[HSE06 on r2SCAN+rVV10 geometries] HfO2:Bi (Pca2₁, 6.25% cation-site substitution, 1.56% of O sites vacant for charge balance), stress-free, Hf30Bi2O63 SQS supercell, one configuration (remark: not checked against measurements): calculated band gap (counting any defect levels) = 3.69 eV
[HSE06 on r2SCAN geometries] low-density a-InGaZnO4 (ρ = 5.24 g/cm³), In atom (bonded to 5 O; 2.65 Å from the defect) at interstitial H (charge -1; as a hydroxyl; nearest metals Zn at 2.5 Å, In at 2.7 Å, Zn at 2.7 Å, Ga at 3.0 Å and Zn at 3.2 Å) (remark: such values missed their lab check, which had only other elements; a learned potential made the glass; metals trap two of the electrons, and in HSE06 such forms are almost never as stable as charge +1; includes a lasting rearrangement of the glass; the sign means little, as η is near 1): nuclear quadrupole interaction constant C_Q(¹¹⁵In) = -146 MHz
[r2SCAN] AlN (aluminum nitride) (P63mc), deformation-type intrinsic stacking fault (I2) on (0001), n = 2×10²⁰ cm⁻³ (remark: not checked against measurements): fault energy per unit area = 157 mJ/m²
[r2SCAN with HSE06 band edges] magnesium aluminate spinel, substitutional B impurity at the Al site, under the most favourable growth conditions for the dopant, Δμ_B = -5.1 eV and Δμ_Al = -6.71 eV relative to the elemental phases (remark: not checked against measurements): defect formation energy at the valence band maximum (q = 0) = 2.89 eV, defect formation energy at the valence band maximum (q = -1) = 9.79 eV, defect formation energy at the valence band maximum (q = -2) = 16.65 eV, formation energy with the Fermi level at midgap = 2.89 eV
[r2SCAN] In-Ga-Zn oxide (amorphous, 1:2:1 metal atomic ratio), O atom (bonded to 1 In and 2 Ga at 1.83 to 2.13 Å), quenched, defect-free, sample ID 3 (remark: such values missed their lab check; a learned potential made the glass): C_Q(¹⁷O) = 3.44 MHz, quadrupole asymmetry parameter η = 0.64
[DD-r2SCAN] wurtzite GaN (P63mc), Ca on Ga's site next to a vacancy of N, net spin 1 μB at charge +1 and 0 μB at charge 0 (remark: such barriers missed their lab check, and real ones can be far lower): classical barrier to electron trapping by the defect in charge state +1, from configuration-coordinate curves = 0.63 eV, Marcus activation energy for electron capture by the defect in charge state +1 = 0.64 eV, Marcus-theory energy barrier to hole capture, initial charge 0 = 0.02 eV
[scalar-relativistic CCSD(T)] Lu + Os system (two neutral atoms in free space), energies in the center-of-mass system, classical scattering by the repulsive branch of the lowest state identified (remark: not checked against measurements; less sure, as one determinant describes the pair poorly): momentum-transport cross section for collisions at 100 eV = 4.95 Å², momentum-transport cross section for collisions at 300 eV = 3.41 Å²
[r2SCAN+rVV10] polar orthorhombic (Pca21) HfO2 with Mg on 6.25% of the cation sites and compensating vacancies on 3.12% of the O sites, (111) film at +2% biaxial strain, one quasi-random Hf30Mg2O62 cell: mean Born effective charge on Mg atoms = 2.25 e, mean Born effective charge on Hf atoms = 5.13 e, mean Born effective charge on O atoms = -2.56 e
[r2SCAN+rVV10] initially bare α-quartz SiO2(0001), closed by siloxane bridges, after replacing 7.0 O per nm² by 2 Cl each, reaction O(surface) + Cl2(g) → 2 Cl(surface) + 1/2 O2(g), 1.44 nm² cell (remark: not checked against measurements; a rebuilt layer, which a real surface needn't reach): cumulative average reaction energy up to this coverage, starting from zero = 0.69 eV
[r2SCAN-D4//ωB97X-D3(BJ)] gas-phase dissociative ionization e⁻ + AuMe(C2H4) → Au(C2H4) + CH3⁺ + 2 e⁻ (remark: not checked against measurements): minimum energy thermochemically required for the reaction at 0 K = 13.35 eV
[r2SCAN+rVV10 on rev-vdW-DF2 geometries] Au/1H-TaS2 free-standing monolayer with one S2 double vacancy, both S atoms of a column removed (one Au atom) (remark: this method missed its lab check; noisy, as this method makes the sheet falsely magnetic): E_bind at the most favourable binding site, free-atom reference, positive when bound = 4.42 eV, energy at the top of the pass-through barrier, relative to the atom far from the sheet = -3.38 eV, energy of the lowest-energy site referenced to the adatom on the pristine sheet = -2.71 eV, energy at the top of the pass-through path measured from the adatom state on the pristine monolayer = -1.68 eV
[ωB97M-V//ωB97X-D3(BJ)] the gas-phase dissociation triaz → CH3CHNNNCH(CH3)2 + CH3, parent molecule: the neutral radical of the 1,3-diisopropyltriazenido ligand (remark: not checked against measurements): bond dissociation energy at 0 K = 1.15 eV
[rev-vdW-DF2//r2SCAN+rVV10] Si(110), with one H on each top Si atom, etch step (*Si)(*SiH)2Si(OH) + H2O(g) + H2O(g) → (*SiH)2Si(OH)2 + *SiH + H2O(g) (H2O breaking the Si-Si back bond, with a second H2O as the proton's relay), 1.25 nm² cell (remark: r2SCAN+rVV10 missed its lab check on barriers; a higher saddle may lie on the way): activation energy Ea with respect to the adsorbed reactant state = 1.67 eV, ΔETS vs. isolated reactants = 0.89 eV, reverse activation barrier with respect to the adsorbed final state = 1.77 eV
[RPBE//rev-vdW-DF2] Ni(CH2CHCH2) adsorbed on (110)-oriented, Al/Ni-terminated NiAl after predeposition of 12.8 Al atoms per nm², simulation cell of 0.94 nm² in the surface plane (remark: the same calculation in rev-vdW-DF2 missed its lab check on clean surfaces): formation energy relative to Ni(s), CH4(g) and H2(g) = 2.20 eV
[r2SCAN-D4//PBE0-D3(BJ)] gas-phase reaction ZrI(NMe2)3 → ZrI(NMe2)2 + NMe2 (remark: not checked against measurements): DH_298 (bond dissociation enthalpy) = 359.7 kJ mol⁻¹
[r2SCAN-D4//ωB97X-D3(BJ)] gaseous furan: IE_ad = 8.59 eV
[RPBE//rev-vdW-DF2] NH2 adsorbed on the (111) face of iridium with an existing adlayer of 1.9 EtCp/nm², simulation cell of 1.61 nm² in the surface plane (remark: the same calculation in rev-vdW-DF2 missed its lab check on clean surfaces; the clean surface's cell may differ in width): weakening of adsorption relative to the clean surface (positive if weaker) = 0.53 eV
[r2SCAN-D4//ωB97X-D3(BJ)] gas-phase dissociative ionization e⁻ + Mg(OH)(OEt) → Mg(OH)⁺ + OEt + 2 e⁻ (remark: not checked against measurements; a structure keeps a stray imaginary mode): minimum energy thermochemically required for the reaction at 0 K = 11.22 eV
[HSE06 on r2SCAN geometries] amorphous indium zinc oxide with an atomic In:Zn ratio of 1:3, O atom (bonded to 2 In and 2 Zn; to 3 In and 2 Zn without the defect; 3.99 Å from the defect) at an O vacancy (charge +2; the missing O was bonded to 1 In and 3 Zn; nearest metals Zn at 2.1 Å, In at 2.2 Å, Zn at 2.3 Å, Zn at 2.4 Å and In at 3.4 Å) (remark: such values missed their lab check; a learned potential made the glass; includes a lasting rearrangement of the glass): C_Q(¹⁷O) = -2.41 MHz
[r2SCAN+rVV10] Ge(100)-(2×1), with one H on each dimer atom, band of the rock of CH3 bonded to N (mixed with the rock of CH3 bonded to C; the lower in wavenumber of 2 such; 4 modes per cell) at the reacting site after the step Ge-H* + Hf(NEtMe)4 → Ge-Hf(NEtMe)3* + HNEtMe, 1.3 nm² cell (remark: the product may have lower forms): contribution of the assigned motion to the band = 61 %
[ωB97M-V//ωB97X-D3(BJ)] gaseous Ni(dmap), name: (1-dimethylamino-2-propoxo)nickel: energy of the relaxed cation relative to the cation at the neutral geometry = -0.22 eV
[rev-vdW-DF2] adlayer of atomic Si on Si-terminated C49-TiSi2(021) (axes a < c < b), simulation cell of 1.36 nm² in the surface plane (remark: not checked against measurements; lies above a mixture of thinner and denser layers in rev-vdW-DF2): mean reaction energy per adsorbate for forming the adlayer from SiH4(g) and H2(g), at 5.9 nm⁻² = -0.31 eV, mean reaction energy per adsorbate for forming the adlayer from SiH4(g) and H2(g), at 7.4 nm⁻² = -0.26 eV, mean reaction energy per adsorbate for forming the adlayer from SiH4(g) and H2(g), at 9.6 nm⁻² = -0.23 eV, mean reaction energy per adsorbate for forming the adlayer from SiH4(g) and H2(g), at 11.1 nm⁻² = -0.21 eV
[HSE06 (partly with r2SCAN force constants) + T-matrix and Boltzmann transport] β-silicon nitride, substitutional Hf impurity at the Si site, neutral defects at 1e20 cm⁻³ (remark: the same calculation in r2SCAN missed its lab check; this method makes the pure crystal's conductivity far too high): average inverse relaxation time for phonon-defect scattering at 2 THz (force-constant change ΔK only) = 1.2 ns⁻¹, average inverse relaxation time for phonon-defect scattering at 3 THz (force-constant change ΔK only) = 16 ns⁻¹, average inverse relaxation time for phonon-defect scattering at 4 THz (force-constant change ΔK only) = 30 ns⁻¹, average inverse relaxation time for phonon-defect scattering at 6 THz (force-constant change ΔK only) = 170 ns⁻¹, average inverse relaxation time for phonon-defect scattering at 8 THz (force-constant change ΔK only) = 140 ns⁻¹, average inverse relaxation time for phonon-defect scattering at 12 THz (force-constant change ΔK only) = 97 ns⁻¹
[scalar-relativistic Hartree-Fock] Y + Cd system (two neutral atoms in free space), energies in the center-of-mass system, classical scattering by the repulsive branch of the lowest state identified (remark: not checked against measurements): momentum-transport cross section for collisions at 100 eV = 5.13 Å², momentum-transport cross section for collisions at 300 eV = 3.18 Å², momentum-transport cross section for collisions at 1000 eV = 1.81 Å², momentum-transport cross section for collisions at 3000 eV = 0.957 Å²
[HSE06] rhombohedral lithium niobate (R3c), substitutional Ti impurity at the Li site (remark: this method missed its lab check on levels): 0–0 transition energy for hole capture starting from charge state +2 = 3.75 eV, relaxation energy E_rel (hole capture, initial charge +2) = 1.14 eV, mean phonon energy ħω for hole capture at q = +2 = 78 meV, lower bound to the Huang-Rhys S factor for hole capture at a centre in charge state +2 = 14.7, classical energy barrier for hole capture by multiphonon emission at charge +2 = 1.49 eV, peak emission energy Eem for hole capture at charge +2 (if radiative) = 2.61 eV
[rev-vdW-DF2] PtAl2 (platinum dialuminide) (Fm-3m), (111) facet, outer planes as cut: Al/Al/Pt/Al at depths of 0.0/1.7/2.6/3.4 Å (remark: not checked against measurements): specific surface energy (at mid-range chemical potentials) = 2.07 J m-2, specific surface energy (Al-poor limit) = 2.26 J m-2, specific surface energy (Al-rich limit) = 1.87 J m-2
[ωB97X-D3(BJ)] gaseous PtMe, name: methylplatinum: distance between Pt and C = 1.986 Å
[CCSD(T)//ωB97X-D3(BJ)] Cl atom loss from gaseous GaCl3(CO) to form GaCl2(CO) (remark: not checked against measurements): bond dissociation energy at 0 K = 4.32 eV
[ωB97M-V/SMD//B3LYP-D4 with 12 explicit outer waters] [Pt(C2O4)(H2O)2] species in an aqueous medium, square planar, singlet, ligand bound by 2 carboxyl O; ligand, in any protonation state: oxalate: total outer-water charge (IAO) = 0.23 e
[rev-vdW-DF2] anatase-type TiO2 with a clean exposed (101) plane, ordered monolayer of the thiol C11H24S (R-SH → RS* + H*, R = undecyl, H* on a surface anion), packing density 3.45 molecules/nm², 2 per supercell (remark: not checked against measurements; protons moved, so the layer isn't quite the equation's product): energy change per molecule on reaction of the gas with the uncoated surface (negative if energy is released) = -1.56 eV, SAM formation energy per area vs the unfunctionalized surface and gas-phase precursor (favorable when negative) = -5.4 eV/nm²
[PBEsol on rescaled r2SCAN geometries] Al (aluminum) (Fm-3m), pair of boron and oxygen interstitials, periodic simulation cell of 108 sites (remark: not checked against measurements; takes r2SCAN's k-mesh correction, which is too large for this functional): binding energy Eb in the most energetically favorable arrangement identified (positive values indicate attraction) = 0.148 eV
[r2SCAN] substitutional Ni (Si site) at the (011) twin boundary of NiSi in the MnP structure, solute concentration per unit boundary area: 3.01 nm⁻² (remark: the solute's site lies off the boundary plane; the solute changed the boundary's structure): shortest Ni-Si contact = 2.27 Å, minimum Ni–Ni separation = 2.32 Å, Bader charge of the Ni solute = -0.17 e, grain boundary expansion relative to the clean boundary, measured along the boundary normal = -0.14 Å